Crystal & System & Functional & Remark & Electronic density of states near the Fermi level (within about 0.4 eV) [states/eV per atom] & DOS spin polarization near E$_F$ [%] & net spin magnetization integrated over the cell [Bohr magnetons] & Largest single-site spin moment (m$_{max}$) [Bohr magnetons] \\
\hline
crednerite CuMnO$_2$ & Mg$_\text{Mn}$ center, 1 of 9 replaced & GGA-PBEsol & not the ground state & 0.291 & 54.76 & 30.99 & 3.186 \\